First-principles data

crystal; system; theory; adsorbate C–H bond length [angstrom]
CH4 adsorbed on Co/Si-terminated CoSi(100) precovered with 6.8 CH3 per nm²; 1.17 nm² cell; rev-vdW-DF2; 1.10